| Compound | Symmetry | System | lab value | Theory | Remark | Result |
|---|---|---|---|---|---|---|
| Ca4N2Se | Cmcm | under an applied pressure of 10 GPa | - | DFT-HSE06 | - | computed band gap 1.87 eV |
| MoSnS2Se2 | R3m | under an applied pressure of 3 GPa | - | DFT (LDA) | - | density of states within about 0.2 eV of the Fermi energy 0.233 states/eV per atom |
| C2H12Ga2N2 | P21/c | under an applied pressure of 2 GPa | - | rVV10 | - | computed lowest direct band-gap energy E_dir 4.507 eV |
| SrCaBi6 | Amm2 | - | - | DFT-PBEsol | - | crystal density 9.447 g/cm3; average distance from each atom to its closest neighbor 3.437 Å; cell length a 10.03 Å; lattice parameter b 6.973 Å; cell parameter along the c axis 20.84 Å |
| HfRuGa2 | Cmcm | - | - | DFT-PBEsol | without LO-TO splitting | highest Γ-point phonon frequency 259 1/cm |
| FeAlGe | Pnma | - | - | DFT-r2SCAN | - | bulk elastic modulus 149 GPa |
| TiZrO4 | C2/m | +3% uniaxial strain along [001] | TiZrO4 (Pbcn): refractive index 2.2 (film, at 500 nm) | DFT-r2SCAN | - | energy at which optical absorption first reaches 10 per micrometre 3.867 eV; reflectance R at λ = 589 nm 15.36 %; n at 589 nm 2.289; k at 589 nm 0.000; n at 193 nm 2.293; k at 193 nm 1.131 |
| Ga4B2P5Sb | P3m1 | - | - | M06-SX | - | density of states within about 0.4 eV of the Fermi energy 0.067 states/eV per atom |